Calculated properties

1. methylated a-SiO₂ representing SiOCH, with surface densities of 2.8 nm⁻² for Si-CH₃ and 1.4 nm⁻² for OH, reaction O-H* + MoCl5 → O-MoCl4* + HCl at a full inhibitor layer of butylphosphonic acid (bound by BuPO3H2 + OH* → PC4H10O3* + H2O; 0.7 per nm²), supercell area 1.45 nm², p_gas = 10 Pa: transition-state theory on optB88-vdW//r2SCAN+rVV10 (remark: not checked against measurements; one patch of a glass that a learned potential made; the slab may have a lower form; with estimated vibrations) log10(r_net / s⁻¹) per site at 250 °C, competing reactions neglected -14.7, log10(r_net / s⁻¹) per site at 400 °C, competing reactions neglected -11.4, log10(r_net / s⁻¹) per site at 550 °C, competing reactions neglected -9.4